DFT results

Ge2N2O [Imm2], -0.8% biaxial strain in the (001) plane | MACE-MPA-0+D3(BJ) (machine-learned potential) | strain energy 1.052 meV atom⁻¹ | mean in-plane stress σ_∥ (positive = tensile) -1.542 GPa
α-NaFeO2-type HfN2Sr, +2% biaxial strain in the (0001) plane, other dimensions held | SCAN | strain energy 14.08 meV atom⁻¹ | mean in-plane stress σ_∥ (positive = tensile) 8.008 GPa
double perovskite La2LiNbO6, -0.5% biaxial strain in the (001) plane | DFT-PBEsol | strain energy 0.328 meV atom⁻¹ | mean in-plane stress σ_∥ (positive = tensile) -0.839 GPa
Cu2GaBS4 [I-4], +1.5% uniaxial strain along [100] | PET-OMAD-S+D3(BJ) (machine-learned potential) | strain energy 0.862 meV atom⁻¹ | σ_uniaxial (tensile > 0) 1.220 GPa
Al5As4In2P3 [R3m], -4.5% uniaxial strain along [0001] | r2SCAN+D4 | strain energy 20.20 meV atom⁻¹ | σ_uniaxial (tensile > 0) -6.134 GPa
Ag2CdSiSe3Te [Cm], +3% biaxial strain in the (100) plane | vdW-DF-cx | strain energy 6.441 meV atom⁻¹ | mean in-plane stress σ_∥ (positive = tensile) 1.283 GPa
AlAs2Ga2P [I-4m2], +3% uniaxial strain along [100], other dimensions held | GFN1-xTB (tight binding) | strain energy 6.556 meV atom⁻¹ | σ_uniaxial (tensile > 0) 3.007 GPa
double perovskite Ba2O6SbSc, +0.75% biaxial strain in the (001) plane | PET-OMAD-S (machine-learned potential) | strain energy 1.367 meV atom⁻¹ | mean in-plane stress σ_∥ (positive = tensile) 2.098 GPa
NaBrF2 [P63/mmc], -1.5% uniaxial strain along [0001] | BEEF-vdW | strain energy 0.861 meV atom⁻¹ | σ_uniaxial (tensile > 0) -0.842 GPa
MnFeB2 [Amm2], +3% biaxial strain in the (001) plane | MACE-MPA-0 (machine-learned potential) | strain energy 16.96 meV atom⁻¹ | mean in-plane stress σ_∥ (positive = tensile) 10.86 GPa
CaNb2O6 [C2/m], -0.5% biaxial strain in the (001) plane | vdW-DF | strain energy 0.426 meV atom⁻¹ | mean in-plane stress σ_∥ (positive = tensile) -0.945 GPa
L12 Pt3Ni [Pm-3m], +6.75% shear strain between [110] and [001] | optB88-vdW (remark: doubtful) | strain energy 19.69 meV atom⁻¹
Cd2Hg3STe4 [Cm], -2.4% uniaxial strain along [010] | DFT (r2SCAN) | strain energy 2.467 meV atom⁻¹ | σ_uniaxial (tensile > 0) -0.989 GPa
SSeW [P-6m2], +2.4% shear strain between [1-100] and [0001] | GFN1-xTB (tight binding) (remark: doubtful: it relaxed to a cell whose proportions differ from the given one's by over 8%) | strain energy 0.478 meV atom⁻¹ | τ 0.348 GPa
MgNY3 [Pm-3m], +3% biaxial strain in the (001) plane, other dimensions held | PET-OMAD-S (machine-learned potential) | strain energy 20.07 meV atom⁻¹ | mean in-plane stress σ_∥ (positive = tensile) 4.508 GPa
AlI4Li [I-4], -1.5% biaxial strain in the (100) plane | WC | strain energy 0.686 meV atom⁻¹ | mean in-plane stress σ_∥ (positive = tensile) -0.177 GPa